Task: estimate the TASK result for near-interfacial V_O defect with one N atom added, a-HfO2 on a-In2O3 (2.4 Å into the a-In2O3 from interface 1) (remark: one site in one model; the glass itself may hold the carrier; includes a wider rearrangement of the stack; the same calculation in HSE06 missed its lab check).
Answer: trap energy ET − EV for the +4/+2 transition, with respect to the a-In2O3 valence band 1.17 eV and trap energy ET − EV for the +2/-1 transition, with respect to the a-In2O3 valence band 1.26 eV